Calculated properties

Task: estimate the DFT (r2SCAN) result for a substitutional Y impurity at the Hf site next to H at an interstitial site in HfO2 [Pca21, no. 29].
Answer: binding energy (positive if they attract) (Y_Hf(0) + H_i(+1) → Y_Hf–H_i(+1)) 0.11 eV, binding energy (positive if they attract) (Y_Hf(-1) + H_i(+1) → Y_Hf–H_i(0)) 0.25 eV and binding energy (positive if they attract) (Y_Hf(-1) + H_i(-1) → Y_Hf–H_i(-2)) 0.24 eV